Simulation summary

gaseous Mo(N(SiH3)2)(N(CH3)2)3 | PW6B95-D3(BJ)//ωB97X-D3(BJ) | ΔE_ST (triplet minus singlet) 36.9 kJ mol⁻¹
amorphous SiO2 with 4.1 OH per 100 Å² of surface, bis(dimethylamino)dimethylsilane adsorbed, 1.45 nm² supercell | transition-state theory on optB88-vdW//r2SCAN+rVV10 (remark: not checked against measurements; one patch of a glass that a learned potential made; the slab has a lower form) | Arrhenius activation energy for molecular desorption (250 °C) 1.36 eV | log10 of the rate coefficient for molecular desorption in s⁻¹ at 150 °C 3.9 | log10 of the rate coefficient for molecular desorption in s⁻¹ at 250 °C 7.0 | log10 of the rate coefficient for molecular desorption in s⁻¹ at 350 °C 9.1 | log10 of the rate coefficient for molecular desorption in s⁻¹ at 450 °C 10.6
product complex of the gas-phase protolysis Rh(EtCp)(CO)2 + HI → RhI(CO)2 + EtCpH, singlet; EtCpH: 1-ethylcyclopentadiene | r2SCAN-D4//ωB97X-D3(BJ) (remark: not checked against measurements) | H(298 K) − ΣH(free reactants, 298 K) -53.6 kJ mol⁻¹
polar orthorhombic (Pca21) HfO2 with Mg on 6.25% of the cation sites and Ta on 12.5% of the cation sites, relaxed lattice parameters and positions (zero stress), one Hf26Ta4Mg2O64 SQS, no configurational averaging | hybrid DFT (HSE06) (remark: not checked against measurements) | lattice constant a 5.238 Å | cell length b 5.005 Å | lattice constant c 5.045 Å
Ni/Si-terminated NiSi(111) with adsorbed SiHCH2CHCH2 | rev-vdW-DF2 (remark: this method missed its lab check; the surface itself rearranges) | formation energy relative to CH4(g), SiH4(g) and H2(g) 0.96 eV
bare Rh(111), C atom (in C2H6ClSi; bonded to 3 H and Si; one of 2 alike) of reacted SiMe2Cl2 (split into C2H6ClSi (on Rh) and Cl (on Rh)), coverage 1.01 per nm² | RPBE ΔSCF on r2SCAN+rVV10 geometries (remark: not checked against measurements; other products may be lower) | core-level C 1s binding-energy shift (relative to C bonded to 3 H and Si in gaseous SiMe2Cl2, after adding the adsorbate-free surface's work function) -1.91 eV
amorphous InGaZnO4, O atom (bonded to 1 In, 1 Ga and 1 Zn; 2.42 Å from the defect) at an O vacancy (charge 0; the missing O was bonded to 2 Ga and 1 Zn; nearest metals Ga at 1.3 Å, Zn at 1.9 Å, Ga at 2.5 Å, Ga at 3.1 Å and Zn at 3.4 Å) | HSE06 on r2SCAN geometries (remark: such values missed their lab check; a learned potential made the glass) | ¹⁷O quadrupolar coupling constant C_Q 5.01 MHz
(100) face of Cu2O with 5.6 bridging OH groups per square nanometer, as a model of natively oxidized copper, against amorphous SiO2 with 4.1 OH groups per square nanometer, initial uptake of tricarbonyl(trimethylenemethane)ruthenium after the inhibitor butanethiol (100 Pa; a full layer wherever it stays), partial pressure of the precursor: 10 Pa | transition-state theory on optB88-vdW//r2SCAN+rVV10 (no better than guessing on published processes) (remark: r2SCAN+rVV10 missed its lab check on sticking probabilities; first steps on ideal surfaces, not a film's selectivity; one patch of a glass that a learned potential made; the limits are for a further step that takes 1 s or no time; the reference surface relaxed to a lower form; the slab has a lower form; this approach missed its lab check on selectivity; uptake on oxidised Cu may be too low) | lower limit of log10 of the uptake rate on oxidized Cu over that on SiO2 at 250 °C -58.5 | lower limit of log10 of the uptake rate on oxidized Cu over that on SiO2 at 350 °C -49.0 | log10(r_ox-Cu/r_SiO2) upper bound (250 °C) -56.3 | log10(r_ox-Cu/r_SiO2) upper bound (350 °C) -45.1
rutile-type TiO2 with 2 substitutional Sr on the Ti sublattice and 2 vacancies on the O sublattice per 8-formula-unit cell, lowest-energy configuration found, zero stress, space group P1 | r2SCAN+rVV10 (remark: not checked against measurements; the rutile cell is probably only metastable; the rutile cell is partly reconstructed; functionals give different forms of the rutile cell) | O contribution to the valence band maximum 0.94 | Ti contribution to the valence band maximum 0.06 | titanium character of the conduction-band-edge states 0.93 | oxygen character of the conduction-band-edge states 0.06
BaAl2 in Fd-3m, r2SCAN lattice parameters and atomic positions | r2SCAN + Boltzmann transport with a constant mean free path (remark: this method missed its lab check; the mean Hall coefficient's sign depends on the scattering that is assumed) | ordinary Hall effect (OHE) coefficient at 295 K (weak field, negative for electrons) 4.09 ×10⁻¹⁰ m³/C
gas-phase dissociation Rh(Me-amd)(C2H4)2⁺ → Rh(Me-amd)(C2H4)⁺ + C2H4, Me-amd: N,N'-dimethylacetamidinato | ωB97M-V//ωB97X-D3(BJ) (remark: not checked against measurements) | E_diss at 0 K 1.33 eV
one Mn atom on a perfect, vacancy-free 1H-WS2 ML sheet (freestanding), activated state for permeation through the membrane | r2SCAN+rVV10 | deformation energy, E_def, of the 2D sheet 4.28 eV
amorphous In2O3, In atom (with a share of the trapped electrons; neighbours O at 2.08, 2.11, 2.19 and 2.45 Å; nearest metal In at 2.73 Å; 3.54 Å from the defect) at interstitial H (charge -1; as a hydroxyl; nearest metals In at 2.6 Å, In at 2.7 Å, In at 2.8 Å, In at 2.9 Å and In at 3.0 Å) | HSE06 ΔSCF on r2SCAN geometries (remark: not checked against measurements; a learned potential made the glass; metals trap two of the electrons, and in HSE06 such forms are almost never as stable as charge +1; includes a lasting rearrangement of the glass; without the cell's charged background, about 0.2 eV higher per unit of positive charge) | In 3d core-level binding energy shift relative to the In average in the defect-free film -0.05 eV
a-Si3N4 slab terminated by NH2 (4.3 nm⁻²) and NH (4.3 nm⁻²), acetylacetone (enol) adsorbed, 1.16 nm² supercell | optB88-vdW//r2SCAN+rVV10 (remark: not checked against measurements; one patch of a glass that a learned potential made; the slab has a lower form) | adsorption energy of the intact molecule, negative when bound -0.85 eV
SiHMe3 adsorbed on bare Cu(111), associative (non-dissociative) adsorption at 1.14 nm⁻² | r2SCAN+rVV10 (remark: this method missed its lab check) | adsorption energy (negative if bound) -0.68 eV
isolated neutral As–Mo atom pair, different orbitals for different spins, lowest state found | scalar-relativistic LDA (remark: unlike r2SCAN's) | number of unpaired electrons (n_α − n_β) at r = 1.3 Å 1